Simulation summary

| formula | space group | case | method | remark | result |
|---|---|---|---|---|---|
| ErAgPb | P-62m | (10-10) surface, ending in ErAgPb over Ag and, on the other side, ending in Ag over Pb | DFT-r2SCAN | - | average surface energy 1.10 J/m2; isotropic part of the mean tensile surface stress 0.9 N/m |
| grossular (Ca3Al2Si3O12) | - | F_O | DFT-HSE06 | - | (+/-) CTL above the VBM 5.57 eV; (+/-) CTL below the CBM 1.50 eV |
| monoclinic HfO2 | - | Ta_Hf-Si_Hf pair | DFT-HSE06 | some electrons of Si_Hf–Ta_Hf(-3) may be the host's own; shallow levels aren't counted | lowest stable charge state q_min -3 e |
| tetragonal ScGeSbO6 | P42nm | Ge_Sb | r2SCAN with HSE06 band edges | further charges may be stable | FWHM at 300 K of the luminescence from electron capture by a centre of charge 0 0.70 eV |
| Zn0.743Cd0.257Te | F-43m | random mixed crystal | r2SCAN+rVV10 | - | enthalpy of mixing 8.1 meV atom⁻¹; mixing enthalpy interaction parameter 0.085 eV per shared site; density 5.74 g cm⁻³; relative volume of mixing ΔV_mix/V_Vegard -0.2 % |
| monoclinic La2NiScO6 | P21/c | (10-1)-oriented surface, O-terminated, with O and O beneath | r2SCAN+U | - | direction-averaged surface stress (tensile positive) 2.8 N/m |
| tetragonal GaAlSb2 | P-4m2 | Co_Ga | r2SCAN+rVV10 with HSE06 band edges | - | N_unpaired (q = 0) 2; N_unpaired (q = -1) 3 |
| Mo3Si0.75Ga0.25 | Pm-3n | random mixed crystal | DFT-r2SCAN | - | average Mo–Si bond length 2.73 angstrom; average Mo–Ga bond length 2.75 angstrom |
| rhombohedral Hf2AlN | R-3m | (10-11)-oriented surface, terminated by half a plane of Al, with Hf beneath | DFT-r2SCAN | - | work function 3.9 eV |
| orthorhombic InWO4 | Cmmm | (010)-oriented surface, O-terminated, with InWO2 beneath, from the bulk band edges | r2SCAN+U | - | valence band maximum below the vacuum level 6.2 eV |
| monoclinic C10H8Br4CdN2 | P21/c | (001)-oriented surface, H-terminated, with H beneath | r2SCAN+rVV10 | - | calculated forbidden gap width at the crystal surface 2.98 eV |
| triclinic Ge4Se3S | P-1 | (001)-oriented surface, terminated by 2 Ge, with SeS beneath, from the bulk band edges | DFT-HSE06 | - | conduction band minimum below the vacuum level 3.5 eV |